Computed values

IrO2(110) slab (space group P4_2/mnm), rutile structure, 15.9 Å thick slab, O-terminated on both sides, relaxed in a (1×1) surface cell, cleaved between atomic planes 0.74 Å apart, Ir atom 1.17 Å below the topmost atom / DFT-r2SCAN (remark: may be of another magnetic state) / out-of-plane displacement Δz from the bulk site (positive outward) 0.03 angstrom / displacement parallel to the surface from the ideal bulk site 0.00 angstrom / net Bader charge 1.90 e / d_min(Ir-O) 1.962 angstrom
Ti(10-11) slab (space group P6_3/mmc), Ti atom 2.46 Å beneath the top atom of a relaxed 1×1 slab, 15.6 Å thick, cleaved across a 1.86 Å interlayer gap / DFT-r2SCAN (remark: in r2SCAN the structure is unstable, or nearly so, even before it's strained; r2SCAN probably overstates the clean faces' magnetism) / out-of-plane displacement Δz from the bulk site (positive outward) 0.04 angstrom / displacement parallel to the surface from the ideal bulk site 0.02 angstrom / shortest Ti-Ti interatomic distance 2.789 angstrom / local magnetic moment 0.00 μ_B
Ni (space group Fm-3m), step edge parallel to [010] between (100) terraces, 9-fold coordinated Ni atom (neighbors within 2.94 Å) on the stepped (401) surface with 6.9 Å wide terraces and unreconstructed single-layer steps / DFT-PBEsol / outward relaxation perpendicular to the vicinal surface relative to the bulk-terminated position 0.03 angstrom / mean bond strain with respect to the bulk crystal -0.4 % / centre of the occupied d band (εd − EF) -1.79 eV / local magnetic moment 0.70 μ_B
W (space group Im-3m), kink in the step along [1-11] on the (110) surface, unreconstructed, from the vicinal (11 7 -2) surface with kinks 7.3 Å apart and terraces 8.7 Å wide, mean over the W atoms with 10 neighbours within 3.28 Å / DFT-PBEsol / outward relaxation perpendicular to the vicinal surface relative to the bulk-terminated position -0.07 angstrom / mean bond strain with respect to the bulk crystal -1.2 % / centre of the occupied d band (εd − EF) -2.46 eV
Pt (space group Fm-3m), step edge parallel to [011] between (100) terraces, unreconstructed monolayer-high step modeled by a (11 -1 1) vicinal slab with 15.2 Å terraces, site-averaged over Pt having 8 neighbors within a radius of 3.32 Å / DFT-PBEsol / outward relaxation perpendicular to the vicinal surface relative to the bulk-terminated position -0.07 angstrom / mean bond strain with respect to the bulk crystal -1.0 % / centre of the occupied d band (εd − EF) -2.62 eV
InP(111) slab (space group F-43m), slab thickness 20.5 Å, surface cell 1×1, ions relaxed, plane spacing d = 2.56 Å at the cut, as-cut terminations In and P, In side, P atom at depth 0.82 Å (outermost atom at 0) / DFT-r2SCAN (remark: may depend on the slab's thickness) / out-of-plane displacement Δz from the bulk site (positive outward) 0.04 angstrom / displacement parallel to the surface from the ideal bulk site 0.00 angstrom / net Bader charge -0.92 e / d_min(P-In) 2.547 angstrom / local magnetic moment 0.04 μ_B
TaN(01-12) slab (space group P-6m2), WC prototype, asymmetric 16.3 Å slab optimized with 1×1 periodicity, cut across a 0.42 Å interplanar gap to end in N on one side and Ta on the other, top N site on the N side / DFT-r2SCAN (remark: r2SCAN probably overstates the clean faces' magnetism) / out-of-plane displacement Δz from the bulk site (positive outward) -0.09 angstrom / displacement parallel to the surface from the ideal bulk site 0.59 angstrom / net Bader charge -1.39 e / d_min(N-Ta) 1.917 angstrom / local magnetic moment 0.00 μ_B
SrTiO3 (space group Pm-3m), (100) surface, cubic perovskite structure, 15.6 Å slab, relaxed in the 1×1 cell, cut between atomic planes 1.95 Å apart, with Sr and O outermost on one side and Ti and O on the other, on the side cut with Sr and O outermost, for the Sr atom 0.21 Å below the outermost atom / DFT-r2SCAN (remark: in r2SCAN the structure is unstable, or nearly so, even before it's strained; may depend on the slab's thickness) / out-of-plane displacement Δz from the bulk site (positive outward) -0.20 angstrom / displacement parallel to the surface from the ideal bulk site 0.00 angstrom / net Bader charge 1.61 e / d_min(Sr-O) 2.615 angstrom
Ir (space group Fm-3m), (110) surface, 16.3 Å slab, relaxed in the 1×1 cell, cut between atomic planes 1.36 Å apart, for the Ir atom 1.17 Å below the outermost atom / DFT-r2SCAN (remark: r2SCAN probably overstates the clean faces' magnetism) / out-of-plane displacement Δz from the bulk site (positive outward) 0.05 angstrom / displacement parallel to the surface from the ideal bulk site 0.00 angstrom / net Bader charge 0.02 e / shortest Ir-Ir interatomic distance 2.628 angstrom
ZnTe (space group F-43m), (111) surface, 21.2 Å slab, relaxed in the 1×1 cell, cut between atomic planes 2.65 Å apart, with Zn outermost on one side and Te on the other, on the side cut with Zn outermost, for the outermost Te atom / DFT-r2SCAN (remark: may depend on the slab's thickness) / out-of-plane displacement Δz from the bulk site (positive outward) 0.18 angstrom / displacement parallel to the surface from the ideal bulk site 0.04 angstrom / net Bader charge -0.54 e / d_min(Te-Zn) 2.585 angstrom
LiF (space group Fm-3m), (210) surface, 16.1 Å slab, relaxed in the 1×1 cell, cut between atomic planes 0.89 Å apart, with Li and F outermost on both sides, for the Li atom 1.00 Å below the outermost atom / DFT-r2SCAN / out-of-plane displacement Δz from the bulk site (positive outward) -0.09 angstrom / displacement parallel to the surface from the ideal bulk site 0.06 angstrom / net Bader charge 0.91 e / d_min(Li-F) 1.877 angstrom
NiGa(110) slab (space group Pm-3m), bulk cleaved between layers separated by 2.03 Å, 16.3 Å slab with Ni and Ga in each terminating layer, 1×1 in-plane cell, outermost Ga after relaxation / DFT-r2SCAN / out-of-plane displacement Δz from the bulk site (positive outward) 0.15 angstrom / displacement parallel to the surface from the ideal bulk site 0.00 angstrom / net Bader charge 0.25 e / d_min(Ga-Ni) 2.505 angstrom
Nb(211) slab (space group Im-3m), Nb atom 1.15 Å beneath the top atom of a relaxed 1×1 slab, 16.2 Å thick, cleaved across a 1.35 Å interlayer gap / DFT-r2SCAN (remark: r2SCAN probably overstates the clean faces' magnetism) / out-of-plane displacement Δz from the bulk site (positive outward) -0.02 angstrom / displacement parallel to the surface from the ideal bulk site 0.07 angstrom / net Bader charge 0.04 e / shortest Nb-Nb interatomic distance 2.824 angstrom
CuAl2(110) slab (space group I4/mcm), C16 structure, 16.9 Å slab, relaxed in the 1×1 cell, cut between atomic planes 1.35 Å apart, with 1 Al per cell outermost on one side and 2 Al per cell on the other, on the side cut with 1 Al per cell outermost, for the Al atom 1.21 Å below the outermost atom / DFT-r2SCAN / out-of-plane displacement Δz from the bulk site (positive outward) -0.03 angstrom / displacement parallel to the surface from the ideal bulk site 0.00 angstrom / net Bader charge 1.12 e / d_min(Al-Cu) 2.542 angstrom
BP(100) slab (space group F-43m), B-terminated side of a relaxed P/B-terminated slab, 18.1 Å thick, 1×1 surface cell, interlayer spacing 1.13 Å at the cut, B atom 1.12 Å beneath the outermost atom / DFT-r2SCAN (remark: may depend on the slab's thickness) / out-of-plane displacement Δz from the bulk site (positive outward) -1.31 angstrom / displacement parallel to the surface from the ideal bulk site 1.61 angstrom / net Bader charge -0.07 e / shortest B-B interatomic distance 1.74 angstrom